DFT results

[r2SCAN+rVV10 with HSE06 band edges] Pd(111) [Fm-3m] on a KNdS2(0001) [R-3m] substrate (remark: this method failed a lab check: a barrier's change between two metals on one substrate; 4f levels left out): electron Schottky barrier = 2.76 eV, hole Schottky barrier = 0.31 eV
[r2SCAN+rVV10 with HSE06 band edges] PtCoO2(01-12) [R-3m] on a BeS(110) [F-43m] substrate (remark: this method failed a lab check: a barrier's change between two metals on one substrate): electron Schottky barrier = 2.10 eV, hole Schottky barrier = 1.98 eV